Calculated properties

Calculations on substitutional Ce in diamond (carbon) (1 × 10²⁰ neutral defects per cubic centimeter) with HSE06 (partly with r2SCAN force constants) + T-matrix and Boltzmann transport (remark: the same calculation in r2SCAN missed its lab check; from a small supercell, whose images affect the defect strongly) yield a κL (300 K, boundary MFP 20 nm) of 60.7 W/m-K, a κL (300 K, boundary MFP 100 nm) of 156 W/m-K and a κL (300 K, boundary MFP 1000 nm) of 279 W/m-K. With HSE06 (partly with r2SCAN force constants) + T-matrix and Boltzmann transport, we obtain for the Fe interstitial in 4H-silicon carbide (polytype 4H, defect charge +2, defect conc. 1E20/cm3, excl. free-carrier scattering, directional avg.) (remark: the same calculation in r2SCAN missed its lab check on dopants that give free carriers; the defect's scattering is probably a little low) a phonon thermal conductivity at 300 K including only the defect's force-constant perturbation and not its mass of 356 W/m-K.